Simulation summary

MoPt2-type VPt2 (Immm) by HISS → calculated E_gap 0.0 eV
Cu1 Hf1 Pd1 (I4mm), ε_biax = -1.5% in the (110) plane by r2SCAN meta-GGA → cell parameter a 3.369 Å, c lattice constant 8.234 Å, ρ 12.39 g cm⁻³, mean nearest-neighbour (NN) spacing 2.721 Å, d_min(Hf–first shell) 2.725 Å, distance from Hf to its farthest first-shell neighbor 2.778 Å